DFT results

We ran r²SCAN on interstitial O near the Al2O3/GaN(0001) interface (2.2 Å into the GaN from interface 1, the Ga face, (0001), of GaN against Al2O3, bonded to 4 Ga at charge +2, bonded to 3 Ga at charge -2, Fermi level at the VBM of GaN, against O2 molecules) (remark: one site in one model; includes a wider rearrangement of the stack; the defect moves or rebonds away from this site; its depth differs with its charge; not checked against measurements) and found that its E_f (q = +1) is -0.16 eV.
We ran TASK on r²SCAN geometries on InGaZnO4 (R3m) with W on 6.25% of the Ga sites (7.7×10²⁰ cm⁻³) (crystal with Ga and Zn in separate layers, periodic array of neutral dopants, at the undoped r2SCAN lattice, site symmetry 3m, no spin-orbit coupling) (remark: not checked against measurements) and found that its calculated band gap of the pristine host is 2.672 eV.